Simulation summary

With r2SCAN+rVV10, we obtain for the reaction O-H* + RuO4 → O-RuO3(OH)* at a full inhibitor layer of butyl(dimethylamino)dimethylsilane (bound by SiMe2(nBu)(NMe2) + H* → SiC6H15* + C2H7N; 2.1 per nm²) on amorphous SiO2 with 4.1 OH per nm² (1.45 nm² cell) (remark: one patch of a glass that a learned potential made; the slab has a lower form) a reacting H-O distance at the transition state (shorter of two) of 1.07 Å, a reacting H-O distance at the transition state (longer of two) of 1.43 Å and a reacting Ru-O distance at the transition state of 2.33 Å.